First-principles data

A Zn atom (bonded to 4 O; 3.70 Å from the defect) at an O vacancy holding one H (charge +1; as H on metal; the missing O was bonded to 3 In and 1 Ga; nearest metals Ga at 1.8 Å, In at 2.4 Å, In at 2.5 Å, In at 2.5 Å and Ga at 3.6 Å) in non-crystalline In–Ga–Zn oxide with [In]:[Ga]:[Zn] = 2:1:2 was studied in LAK on r²SCAN geometries (remark: such values missed their lab check; a learned potential made the glass), where its C_Q (e²qQ/h) of ⁶⁷Zn equals -25.6 MHz.

One He atom in Si3N4 (amorphous) was studied in PBE0-D3(BJ) on r²SCAN+rVV10 geometries (remark: not checked against measurements; a learned potential made the glass), where its activation energy for permeation, from the gas phase to the top of the easiest path through the glass (median of 5 cells) equals 2.12 eV and its overall diffusion barrier along the optimal minimum-energy path (MEP) through the glass, referenced to the lowest-energy site (5-cell median) equals 2.00 eV.

Within r²SCAN+rVV10, the reaction O-H* + MoCl5 → O-MoCl4* + HCl on m-ZrO2(-111) hydroxylated with 4.5 bridging OH nm⁻² (1.33 nm² periodic slab model) is found to have a length of the new Mo-O bond in the product of 1.72 Å.

Within RPBE-D3//r²SCAN+rVV10, pyridine adsorbed on Si(100)-(2×1), with one Cl on each dimer atom (molecular adsorption, coverage 0.85 nm⁻²) (remark: not checked against measurements) is found to have a ΔE_ads (negative means binding) of -0.28 eV.

Within LAK on r²SCAN geometries, an O atom (bonded to 2 In and 2 Zn at 2.06 to 2.27 Å) in a-In-Zn-O (cation ratio In:Zn = 1:1) (melt-quench model no. 3, without defects) (remark: such values missed their lab check; a learned potential made the glass) is found to have a nuclear quadrupole coupling constant C_Q of ¹⁷O of 1.40 MHz.

the reactant complex of the gas-phase ligand exchange Cu(Me-amd) + Si2H6 → CuH + CH3NC(CH3)N(CH3)SiH2SiH3 (singlet; Me-amd: N,N'-dimethylacetamidinate) was studied in PW6B95-D3(BJ)//ωB97X-D3(BJ) (remark: not checked against measurements), where its enthalpy change from the free reactants at 298 K equals -101.2 kJ/mol.

Within PBE0-D3(BJ), the gas-phase reaction GeHEt3 → GeEt3 + H is found to have a bond dissociation enthalpy, ΔH_298 of 343.3 kJ/mol and an entropy of reaction at 298 K and 1 bar of 120 J/(mol K).

Within transition-state theory on PBE0-D3(BJ), the gas-phase reaction Lu(NEt2)3 → LuH(NEt2)2 + EtN=CHMe (remark: not checked against measurements; the saddle lies below the separated products) is found to have a log10[k∞(200 °C)/s⁻¹] of 0.1, a log10[k∞(300 °C)/s⁻¹] of 3.7 and a log10[k∞(400 °C)/s⁻¹] of 6.1.

Within r²SCAN+rVV10, Mo(CO)6 adsorbed on a full inhibitor layer of 2,2,6,6-tetramethyl-3,5-heptanedione (enol) (bound by Hthd → C11H19O2* + ½ H2; 1.3 per nm²) on Mo(110) (clean surface) (1.54 nm² periodic slab model) (remark: it binds more strongly between the inhibitors) is found to have a nearest-neighbour distance from the molecule's O to surface Mo of 2.40 Å, a z(Mo, precursor) − z(top heavy atom, undisturbed layer) of 1.1 Å and a net Bader charge of the adsorbed molecule of -0.20 e.

a neutral C atom interacting with a neutral Zr atom in vacuum (lowest state identified, spin-unrestricted SCF) was studied in scalar-relativistic CCSD(T) (remark: unlike r2SCAN's), where its net number of unpaired spins at a separation of 0.35 Å equals 2, its net number of unpaired spins at a separation of 0.5 Å equals 2 and its net number of unpaired spins at a separation of 0.6 Å equals 2.

Within r²SCAN+rVV10//rev-vdW-DF2, Rh(CH2CHCH2)3 adsorbed on Rh(111) precovered with 5.1 O per nm² (1.57 nm² cell) (remark: the same calculation in rev-vdW-DF2 missed its lab check on clean surfaces; the slab's lower magnetic state isn't used) is found to have a binding energy to the surface (negative if bound) of -1.68 eV.

Within RPBE on rescaled r²SCAN geometries, a free-standing 1.52 nm diameter [100] nanowire of Nb [Im-3m] (33 atoms per repeat, 300 K, current along the wire) (remark: not checked against measurements; functionals differ widely on its moments; its moments gain little, and may vanish with more k-points; the k-mesh may miscount a channel) is found to have a ballistic conductance at E − E_F = -0.2 eV of 28.1 G₀, a ballistic conductance at E − E_F = -0.1 eV of 25.5 G₀, a ballistic conductance at E − E_F = +0.1 eV of 23.9 G₀ and a ballistic conductance at E − E_F = +0.2 eV of 23.7 G₀.

the reaction CHC(O)O* → CO2* + CH* on Cu(111) was studied in harmonic transition-state theory on RPBE//rev-vdW-DF2, where its log10 of the forward rate coefficient in s⁻¹ at 200 °C equals 7.4, its log10 of the forward rate coefficient in s⁻¹ at 300 °C equals 8.5, its log10 of the forward rate coefficient in s⁻¹ at 400 °C equals 9.3 and its lg(k_rev/s⁻¹) at 300 °C, site-normalised, unit coverages equals 2.0.

the elementary step SiF2* + * → SiF* + F* on TaSi2(10-12) with Si termination was studied in rev-vdW-DF2 (remark: this method missed its lab check; the surface itself rearranges), where its activation energy (E_a) relative to the adsorbed reactant state equals 0.46 eV and its saddle-point energy with respect to the gaseous reactant equals -1.28 eV.

Within transition-state theory on rev-vdW-DF2//r²SCAN+rVV10, Si2H6 adsorbed on amorphous SiO2 with 4.1 OH per nm² (1.45 nm² cell, gas at 10 Pa) (remark: not checked against measurements; one patch of a glass that a learned potential made; the slab has a lower form) is found to have a log10 of the equilibrium fractional coverage of the molecular (non-dissociated) precursor state at 250 °C, ignoring its reactions of -7.1.

gaseous Ni(CO)3(PF3) (name: tricarbonyl(trifluorophosphine)nickel) was studied in B2GP-PLYP-D3(BJ)//ωB97X-D3(BJ) (remark: not checked against measurements), where its adiabatic electron affinity equals 0.03 eV and its anion VDE equals 2.63 eV.

Within scalar-relativistic MP2, a neutral Cr atom interacting with a neutral Pd atom in vacuum (lowest state identified, spin-unrestricted SCF) (remark: unlike r2SCAN's) is found to have a net number of unpaired spins at a separation of 1.4 Å of 2 and a net number of unpaired spins at a separation of 2.2 Å of 6.

the aqueous-phase reaction of Si(OH)3-OH with water that breaks the Si–O bond (neat H₂O, 3 added explicit H₂O, associative route other than the lowest-lying one located) was studied in ωB97M-V/SMD//B3LYP-D4 (remark: this method missed its lab check), where its effective activation Gibbs energy at 25 °C (maximum rise above the lowest preceding minimum, reactants included) equals 93.1 kJ/mol.

Within rev-vdW-DF2, an ordered monolayer of the phosphonic acid C11H25O3P (R-PO(OH)2 → RPO3H* + H*, R = undecyl, H* on a surface anion) on bare monoclinic HfO2(001) (2.53 molecules per nm², 2 per cell) (remark: protons moved, so the layer isn't quite the equation's product; includes a rearrangement of the surface) is found to have a number of gauche torsions along the tails, N_g of 0 per cell, a mean number of adsorbate–substrate bonds of 4 per molecule and an average O–Hf bond length (molecule–surface) of 2.24 Å.

Within DFT (r2SCAN), one added water molecule (whole or as two hydroxyls) in amorphous Ga-Zn oxide (Ga:Zn = 1:1) (at a site beside a void where it rests at charge 0 as two hydroxyls, with O bonded to Zn at 2.10 Å, Zn at 2.16 Å, Ga at 2.16 Å, and O bonded to Ga at 1.88 Å, Zn at 2.17 Å, Zn at 2.44 Å, Fermi level at the conduction band minimum, against water vapour) (remark: a learned potential made the glass; not checked against measurements, and a related check on crystals missed; without dispersion; one site in one model) is found to have an energy required to form the defect in charge state 0 of -1.20 eV.

Zn migration by the vacancy mechanism in TiSi2 [Fddd] (on Si's site, paired with a vacancy of Si, axes a < b < c, rich limits set by the pure elements or spontaneous vacancies, ignoring other compounds) was studied in optB86b-vdW on r²SCAN geometries (remark: the same calculation in r2SCAN missed its lab check; diffusion in real samples may be far faster), where its activation energy of diffusion with equilibrium vacancies, Ti-rich equals 2.34 eV and its activation energy of diffusion with equilibrium vacancies, Si-rich equals 3.17 eV.

An O atom (bonded to 2 Ga and 1 Zn at 1.84 to 2.03 Å) (the lower in coupling of 2 such) in amorphous Ga-Zn oxide (Ga:Zn = 5:1) (defect-free, quenched sample 2) was studied in HSE06 on r²SCAN geometries (remark: such values missed their lab check; a learned potential made the glass; the sign means little, as η is near 1), where its nuclear quadrupole coupling constant C_Q of ¹⁷O equals -5.43 MHz.

The band of the antisymmetric N-H stretch of weakly hydrogen-bonded NH2 bonded to Al and Hf (one mode per cell) at the reacting site after the step N-H* + Hf(NMe2)4 → N-Hf(NMe2)3* + HNMe2 on AlN(10-10) fully covered with Al–NH2 and N–H groups (one adsorbate per top-layer Al or N) (slab model with a cell area of 0.9 nm²) was studied in r²SCAN+rVV10 (remark: the product may have lower forms), where its average bond length for the stretching mode equals 1.022 Å and its H···N hydrogen-bond length equals 2.26 Å.

Within hybrid DFT (HSE06), a N-for-O substitution (NO) in β-gallium(III) oxide [C2/m] (charge +2, spin 1/2, on the O site with 3 Ga at a mean 1.91 Å, about C1 symmetry, nucleus: O with 3 Ga at 1.83 to 1.95 Å, 2.65 Å from the atom with the most spin) is found to have an oxygen-17 hyperfine interaction tensor eigenvalue closest to zero of -1.58 MHz, an intermediate-magnitude principal value of the ¹⁷O hyperfine tensor of -1.81 MHz, a ¹⁷O principal hyperfine coupling constant (largest in magnitude) of -13.4 MHz and a core contribution to the ¹⁷O Fermi contact term of 2.93 MHz.